- 8-cation-layer brookite TiO2(010) slab in vacuum, clean slab, indexed to a 9.2 × 5.4 × 5.1 Å bulk cell: LDA on r2SCAN+rVV10 geometries (remark: not checked against measurements; these methods wrongly put other TiO2 phases below rutile) energy above the bulk P42/mnm rutile phase 187.5 meV per cation, excess energy of the underlying bulk polymorph over bulk rutile (P42/mnm) -31.7 meV per cation